According to DFT (r2SCAN), Ti2Co2Pt (P4/mbm, No. 127) has an E_form of -0.49 eV/atom. According to r2SCAN+rVV10, Ca3In5Br12 (P-62m, No. 189) has a luminous transmittance of a 10 nm thick film of 91 %, a width of the hyperbolic region of 0.00 eV and a ⟨ε2^inter⟩ (800–2500 nm) of 1.3. According to DFT (r2SCAN), Ca2RuPt3Si4 (P-4m2) has a B0 of 145 GPa. At the DFT (r2SCAN) level, Ba5Cu2In (I4/mcm, No. 140) shows an average volume of barium atoms by Bader partitioning of 37.1 Å^3, an average volume of copper atoms by Bader partitioning of 36.0 Å^3 and an average volume of indium atoms by Bader partitioning of 63.5 Å^3. According to hybrid DFT (HSE06), Y6BiAs5 (C2/m) has a calculated band gap with SOC of 0.00 eV. According to r2SCAN+U, Ca2ScMoO6 (C2/m, No. 12) has a m*h,b of 3.7 mₑ and a m* of holes at 2° from the c-axis of 7.0 mₑ. According to DFT (r2SCAN), K4Al2Nb11O20F (I4/mmm, No. 139) has an electron density-of-states effective mass of 7.4 mₑ, an effective density of states in the conduction band at room temperature of 5.1e+20 cm^-3, an energy separation to the next conduction band of 0.01 eV, a hole effective mass mh* of 4.1 mₑ, a hole DOS effective mass of 7.5 mₑ and an effective DOS Nv (T = 300 K) of 5.2e+20 cm^-3. According to r2SCAN+rVV10 shifted to the HSE06 gap, PbAtBr2 (C2/m, No. 12) has a calculated onset–gap separation (E_onset − E_gap) of 0.52 eV, a photon energy at which the direct absorption coefficient reaches 10 μm⁻¹ of 2.71 eV, a direct-transition absorption coefficient α(589 nm) of 0.00 per μm and a photovoltaic efficiency limit of a 0.5 μm film from direct optical transitions of 10.1 %. According to r2SCAN+rVV10, Bi2MgTe4 (R-3m) has a Te 5p-band center vs. VBM (occupied states) of -2.28 eV. At the DFT (r2SCAN) level, BaTi2P2O (P4/mmm, No. 123) shows an average volume of barium atoms by Bader partitioning of 26.4 Å^3, an average volume of titanium atoms by Bader partitioning of 9.5 Å^3, an average volume of phosphorus atoms by Bader partitioning of 28.5 Å^3 and an average volume of oxygen atoms by Bader partitioning of 11.9 Å^3. According to DFT (r2SCAN), Ca4PtAg2 (R-3m, No. 166) has an ε2 at 0.5 eV excluding the intraband (Drude) term of 74, an ε2 at 0.75 eV excluding the intraband (Drude) term of 88, an ε2 at 1 eV excluding the intraband (Drude) term of 35, an ε2 at 1.25 eV excluding the intraband (Drude) term of 21, an ε2 at 1.5 eV excluding the intraband (Drude) term of 10 and an ε2 at 2 eV excluding the intraband (Drude) term of 6.8. At the DFT (r2SCAN) level, Pt3Cu2Ga (Cmmm, No. 65) shows a ⟨q_Bader⟩(Pt) of -0.56 e, a ⟨q_Bader⟩(Cu) of 0.38 e and a ⟨q_Bader⟩(Ga) of 0.93 e. At the r2SCAN+rVV10 level, KVBrCl6 (C2, No. 5) shows a site-resolved magnetic moment (V) of 0.93 μB. At the DFT (r2SCAN) level, AgPtF5 (C2/c) shows an energy above the convex hull of 33 meV atom⁻¹, a cohesion energy of 3.27 eV/atom, a calculated density of 6.25 g/cc and a formation enthalpy with spin-orbit coupling of -1.444 eV/atom. According to r2SCAN+U+rVV10, Cr3TeI7 (P3m1, No. 156) has an E_form of -0.52 eV/atom. At the DFT (r2SCAN) level, Ba2Pt3AgGe4 (P-4m2, No. 115) shows a density of states at the Fermi level of 0.50 per eV per atom. At the DFT (r2SCAN) level, Ni2Ru2Ir (P2_1/m, No. 11) shows a ⟨ε2^inter⟩ (800–2500 nm) of 92. At the DFT (r2SCAN) level, Hf2V2Rh (I4/mmm) shows an average volume of hafnium atoms by Bader partitioning of 15.5 Å^3, an average volume of vanadium atoms by Bader partitioning of 15.5 Å^3 and an average volume of rhodium atoms by Bader partitioning of 21.9 Å^3. At the DFT (r2SCAN) level, V4ZnGaN2 (P-6m2, No. 187) shows a first-neighbor distance r(V–N) of 2.00 Å, a first-neighbor distance r(V–Ga) of 2.69 Å and a first-neighbor distance r(V–Zn) of 2.72 Å. At the DFT (r2SCAN) level, FePt2Cu (Pmmm, No. 47) shows a shear modulus of 79.5 GPa, a Young's modulus E of 213 GPa, a Poisson's ratio σ of 0.34, a calculated density of 15.5 g/cc, a bulk modulus of 219 GPa and a universal elastic anisotropy (AU) of 1.1. When FePt2Cu (tulameenite, P4/mmm) is measured, the density is 15.62 g/cm³ (calculated from X-ray cell). At the r2SCAN+rVV10 level, La6SbAs2Se3 (C2/m, No. 12) shows a volume-specific absorption cross-section σ_abs/V of a small sphere in H₂O (400–700 nm) of 9.8 μm²/μm³ and a volume-specific absorption cross-section σ_abs/V of a small sphere in H₂O (700–1350 nm) of 20 μm²/μm³. According to r2SCAN+rVV10, Hg2CdS3 (Cmc2_1, No. 36) has a B0 of 62 GPa. According to r2SCAN + spin-orbit coupling, C10H20N2NiS4 (P2_1/c, No. 14) has a spin-orbit-induced spin splitting in the valence band of 0.00 meV, a valence-band spin-splitting strength αv of 0.00 eV Å, a conduction-band spin splitting of 0.00 meV and a spin-splitting strength α in the conduction band of 0.00 eV Å. At the DFT (r2SCAN) level, YAgSi (P2_1/m, No. 11) shows a density of states at the Fermi level of 0.087 per eV per atom.